Simulation summary

MgCoNi2C [P4/mmm]
functional: PET-OMat-S (machine-learned potential)
bulk modulus: 182 GPa

Ti$_{2}$Ru$_{3}$AgAl$_{2}$ [P4/mmm]
functional: DFT-PBEsol
bulk modulus: 190 GPa